{"formula": "a free-standing (110) film of 4 cation layers cut from tetragonal (P42/nmc) HfO2", "case": "indexed on a 3.6 × 3.6 × 5.2 Å cell, with 2 × (O replaced by 2 F) on each face per 26 Å² cell", "xc": "HSE06 on r2SCAN+rVV10 geometries", "remark": "not checked against measurements; the film left that phase as it relaxed, and what it became depends on the search", "slab excess energy over the bulk crystal and isolated HF and H₂O at 0 K, divided by the combined area of both faces [J/m^2]": -1.670, "relative energy (references: monoclinic P21/c bulk, free HF and free H₂O, 0 K) [meV per cation]": -523.0, "absolute vacuum-level difference between the two surfaces [eV]": 0.00}